compound & symmetry & system & method & remark & result \\
\hline
ZrTa2C3 & P-3m1 & neutral V_C (next to 3 Ta and 3 Zr), supercell of 24 atoms & GGA-PBE & - & density of states N(E) averaged over approximately E_F ± 0.4 eV 0.315 states/eV per atom \\
PbSiGe2 & Pmn2_1 & - & GGA-PBE & - & density of states N(E) averaged over approximately E_F ± 0.4 eV 0.134 states/eV per atom \\
K2OsBr6 & Fm-3m & - & SCAN & - & density of states N(E) averaged over approximately E_F ± 0.4 eV 0.374 states/eV per atom; spin polarisation of the electronic states near the Fermi level -97.63 %; highest spin magnetic moment among all atomic sites 1.418 Bohr magnetons \\
Ti2TaNi6Pt3 & Pmm2 & - & r²SCAN & - & density of states N(E) averaged over approximately E_F ± 0.4 eV 0.566 states/eV per atom \\
LiSn2As2 & C2/m & - & GGA-PBE & - & density of states N(E) averaged over approximately E_F ± 0.4 eV 0.301 states/eV per atom; Γ-point frequency of the computational cell's topmost phonon branch 232.9 cm-1 \\
W3GeSi5 & Fmm2 & - & GGA-PBEsol & - & density of states N(E) averaged over approximately E_F ± 0.4 eV 0.150 states/eV per atom \\
Zr5AgSb3 & P63/mcm & - & GGA-PBEsol & - & density of states N(E) averaged over approximately E_F ± 0.4 eV 0.658 states/eV per atom \\
spinel NiCo2S4 & - & - & DFT-LDA & - & density of states N(E) averaged over approximately E_F ± 0.4 eV 0.497 states/eV per atom \\
NbWS2Se2 & P-6m2 & N substituting for Se, 12.5% N & GGA-PBE & - & density of states N(E) averaged over approximately E_F ± 0.4 eV 0.348 states/eV per atom \\
SrHfZn3CdSb4 & Pm & - & GGA-PBEsol & - & density of states N(E) averaged over approximately E_F ± 0.4 eV 0.359 states/eV per atom \\
Sc4Ir7Si6 & Im-3m & - & GGA-PBEsol & - & density of states N(E) averaged over approximately E_F ± 0.4 eV 0.425 states/eV per atom \\
η2-AlCu & - & - & PBE+D3(BJ) & - & density of states N(E) averaged over approximately E_F ± 0.4 eV 0.214 states/eV per atom \\
WTe2 & Pmn2_1 & Sb_Te (site 4 of 4), 12.5% Sb doping & DFT-LDA & - & density of states N(E) averaged over approximately E_F ± 0.4 eV 0.306 states/eV per atom \\
NaBi & P4/mmm & - & GGA-PBE & doubtful & density of states N(E) averaged over approximately E_F ± 0.4 eV 0.399 states/eV per atom \\
NiAsSe & P2_13 & - & r²SCAN & - & density of states N(E) averaged over approximately E_F ± 0.4 eV 0.486 states/eV per atom \\
CaAg & Cmcm & neutral V_Ag, supercell of 24 atoms & GGA-PBEsol & - & density of states N(E) averaged over approximately E_F ± 0.4 eV 0.559 states/eV per atom \\